Formula	Theory	net adsorbate charge (Bader partitioning of the electron density) [e]	ΔΦ_ads at an area of 1.02 nm² per adsorbate [eV]	Highest-frequency harmonic mode of the adsorbate [cm-1]
Ru(0001) with adsorbed CH3C(CH)OH	rev-vdW-DF2	-0.45	-0.78	3523